With r²SCAN+rVV10, we obtain for a gain peak (mostly the symmetric C-H stretch of CH3 bonded to O) in the infrared difference spectrum (after less before, reacting groups only, field normal to the surface, 20 cm-1 line width) of the step Hf-O-H* + Ti(OMe)4 → Hf-O-Ti(OMe)3* + MeOH (earlier: HfCl4 binds at O-H and loses Cl as HCl, then H2O replaces the grafted group's Cl with OH, releasing HCl (three times)) on low-cristobalite SiO₂(101) (single-silanol coverage: 4.9 nm⁻²) (1.6 nm² supercell) (remark: such values missed their lab check in r2SCAN+rVV10; the product may have lower forms) a harm. freq. of 2987 cm-1.